{"formula": "Ba2Pd6GaAs", "sg": "R-3m, rhombohedral", "xc": "r2SCAN meta-GGA", "NN Pd–As separation [angstrom]": 2.45, "NN Pd–Ga separation [angstrom]": 2.50, "NN Ba–Pd separation [angstrom]": 3.29}
{"formula": "CaAu6Al4", "sg": "P-6m2, hexagonal", "xc": "r2SCAN meta-GGA", "NN Au–Al separation [angstrom]": 2.52, "NN Ca–Au separation [angstrom]": 3.26}
{"formula": "SrCu2AlSi", "sg": "Imm2, orthorhombic", "xc": "r2SCAN meta-GGA", "NN Cu–Si separation [angstrom]": 2.44, "NN Cu–Al separation [angstrom]": 2.51, "NN Sr–Cu separation [angstrom]": 3.17}
{"formula": "V4FeRh", "sg": "P4/mmm, tetragonal", "xc": "r2SCAN meta-GGA", "NN V–Fe separation [angstrom]": 2.55, "NN V–V separation [angstrom]": 2.57, "NN V–Rh separation [angstrom]": 2.62}
{"formula": "Sr2NiH6", "sg": "Cmce, orthorhombic", "xc": "r2SCAN meta-GGA", "NN Ni–H separation [angstrom]": 1.53, "NN Sr–H separation [angstrom]": 2.41}
{"formula": "Y5IrAu2", "sg": "Pbam, orthorhombic", "xc": "r2SCAN meta-GGA", "NN Y–Ir separation [angstrom]": 2.65, "NN Y–Au separation [angstrom]": 2.96}
{"formula": "Ni9S8", "sg": "Fm-3m, cubic", "xc": "r2SCAN meta-GGA", "NN Ni–S separation [angstrom]": 2.13}
{"formula": "CaPd2Ge", "sg": "Pnma, orthorhombic", "xc": "r2SCAN meta-GGA", "NN Pd–Ge separation [angstrom]": 2.52, "NN Ca–Pd separation [angstrom]": 2.98}
{"formula": "PaOBrCl", "sg": "R3m", "xc": "r2SCAN+rVV10", "NN Pa–O separation [angstrom]": 2.21, "NN O–Cl separation [angstrom]": 2.96, "NN Pa–Br separation [angstrom]": 3.08}
{"formula": "ScPSe3S", "sg": "P-1", "xc": "r2SCAN+rVV10", "NN P–S separation [angstrom]": 2.01, "NN P–Se separation [angstrom]": 2.21, "NN Sc–S separation [angstrom]": 2.55}
{"formula": "Hf4ZrN4", "sg": "I4/m, tetragonal", "xc": "r2SCAN meta-GGA", "NN Hf–N separation [angstrom]": 2.20, "NN Zr–N separation [angstrom]": 2.33}
{"formula": "La6AlTe2", "sg": "P-62m, hexagonal", "xc": "r2SCAN+rVV10", "NN La–Al separation [angstrom]": 3.10, "NN La–Te separation [angstrom]": 3.32}
{"formula": "NaY3SiS7", "sg": "P63, hexagonal", "xc": "r2SCAN meta-GGA", "NN Si–S separation [angstrom]": 2.11, "NN Na–S separation [angstrom]": 2.68, "NN Y–S separation [angstrom]": 2.78}
{"formula": "K3NaMgCl6", "sg": "R-3c, rhombohedral", "xc": "r2SCAN+rVV10", "NN Mg–Cl separation [angstrom]": 2.51, "NN Na–Cl separation [angstrom]": 2.80, "NN K–Cl separation [angstrom]": 3.15}
{"formula": "CaPdIn5", "sg": "P4/mmm, tetragonal", "xc": "r2SCAN meta-GGA", "NN Pd–In separation [angstrom]": 2.80, "NN In–In separation [angstrom]": 3.03, "NN Ca–In separation [angstrom]": 3.25}
{"formula": "Fe3Ni4Rh", "sg": "Pmma, orthorhombic", "xc": "r2SCAN meta-GGA", "NN Fe–Ni separation [angstrom]": 2.49, "NN Ni–Ni separation [angstrom]": 2.50, "NN Fe–Rh separation [angstrom]": 2.53}